At the BEEF-vdW level, SrLaCu2Ga12 (I4/mmm) (remark: doubtful: it includes the strain energy of another functional's geometry) shows an energy of mixing ΔE_mix (reference states: SrCuGa6 and LaCuGa6, both in space group P4/mmm) of 2.284 meV atom⁻¹. According to HSE06 hybrid DFT, Ta3Sr3BaNaO12 (R-3m) (remark: doubtful: the cell and its end members may not have kept one structure) has an energy of mixing ΔE_mix (reference states: NaBa4Ta3O12 and NaSr4Ta3O12, both in space group Im-3m) of 1.451 meV atom⁻¹.